formula & space group & case & method & remark & result \\
\hline
TiTaN₂ & I4₁/amd & Ga diffusion via vacancies, ordered-alloy cell, substitutional defect at N as a complex with a N monovacancy & optB86b-vdW on r2SCAN geometries & not checked against measurements; activation energies built on it missed their lab check & activation energy for migration within the (001) plane 2.76 eV; upper bound on the barrier to 3D long-range migration, Em 2.81 eV; E_saddle,max (solute hops) − E_min (solute–vacancy pair) 2.76 eV \\
Si & - & Au_Si–Bi_Si complex, charge +1, spin 3/2, about C3v symmetry, nucleus: Si with 4 Si at 2.34 to 2.36 Å, 3.91 Å from the atom with the most spin, mean of 6 alike & r2SCAN on HSE06 geometries & the ground state is unsure; the isotropic part lacks core polarization & ²⁹Si isotropic hyperfine coupling constant -4.21 MHz; b(²⁹Si) (A∥ = a + 2b) -1.28 MHz \\
the transition state of the gas-phase reaction Ru(cyclo[CHCHCHCHN])(EtCp) + Si(CH3)(OSiH3)3 → Ru(cyclo[CHCHCHCHN])(CH3) + Si(OSiH3)3(cyclo[C(CH2CH3)CHCHCHCH]) & - & singlet path, step 1 of 2; second reactant: a molecular model of a methyl; surface modeled: a low-k organosilicate & ωB97X-D3(BJ) & - & imaginary-mode wavenumber (magnitude) 120 1/cm; additional inter-reactant Ru–H bond distance 2.09 Å; MBO of the extra Ru–H bond between the two reactants 0.14; additional inter-reactant Ru–Si bond distance 2.53 Å; MBO of the extra Ru–Si bond between the two reactants 0.52; Hirshfeld charge of the first reactant fragment 0.25 e \\
clean Ge(001) 2×1 & - & reaction GeH3SiH3(g) → GeH2SiH3* + H* (dissociative adsorption) at neighbouring atoms of two dimers in one row (bare Ge and bare Ge), surface supercell of 2.56 nm² & r2SCAN+rVV10 & - & d(Ge–Ge) at the TS (bond formed) 2.90 Å; d(H–Ge) at the TS (bond formed) 1.77 Å; R(Ge-H) in the transition-state geometry, bond broken 1.82 Å; lower bound on the imaginary frequency of the transition state 259 1/cm \\
hydroxylated α-Al2O3(1-102), with 4.1 terminal OH and 4.1 bridging OH per nm² & - & C atom (bonded to 2 C and N) of intact adsorbed aniline, coverage 0.82 per nm² & r2SCAN ΔSCF on r2SCAN+rVV10 geometries & not checked against measurements & shift in carbon 1s binding energy from that of carbon bonded to nitrogen and 2 carbon atoms in aniline vapour -0.46 eV; initial-state part of the C 1s shift (relative to C bonded to N and 2 C in gaseous aniline) 0.57 eV; final-state (screening) part of the C 1s shift (relative to C bonded to N and 2 C in gaseous aniline) -1.03 eV \\
Ni4 supported on trimethylsilylated α-cristobalite SiO₂(101) with OSiMe3 and OH surface densities of 2.4 and 2.4 nm⁻², respectively & - & adsorption only, no surface reaction & rev-vdW-DF2 & the same calculation in r2SCAN+rVV10 missed its lab check; may include a change of the surface itself; an atom lies within the surface; rests on an intact structure that is metastable against reacting with the surface; the flat form isn't level & relative energy of the upright or heaped isomer with respect to the flat-lying isomer -0.28 eV \\
O vacancy defect near the interface of an amorphous SiO₂ film with a β-Ga₂O₃(-201) substrate & - & 5.1 Å into the amorphous SiO2 from interface 1, total charge 0, reaction: Si-Si + a free H atom → Si• + H-Si, or a bridge of H & r2SCAN+rVV10 + transition-state theory with a kT/h prefactor & one path at one site in one model; not checked against measurements & log10 of the ZPE-corrected reverse rate constant in s⁻¹ at 125 °C -0.8; log10 of the ZPE-corrected reverse rate constant in s⁻¹ at 400 °C 5.1 \\
amorphous In2O3 & - & In atom (with a share of the trapped electrons; neighbours O at 2.09, 2.21, 2.30 and 2.38 Å; nearest metal In at 3.06 Å; 1.84 Å from the defect) at an O vacancy with one H 2.8 Å away (charge -1; as H on metal; the missing O was bonded to 4 In; the metals nearest to the vacant site are In at 1.8 Å, In at 2.1 Å, In at 2.1 Å, In at 2.6 Å and In at 3.7 Å) & DFT-r2SCAN & not checked against measurements; a learned potential made the glass; it may ionize in a larger cell; metals trap two of the electrons, and in HSE06 such forms are almost never as stable as charge +1; without the cell's charged background, about 0.2 eV higher per unit of positive charge; with the core hole its sign may differ & initial-state In 1s core-level shift (CLS) from the mean In binding energy in the defect-free film 0.31 eV; initial-state indium 1s core-electron binding energy minus that of the same atom without the defect 0.53 eV \\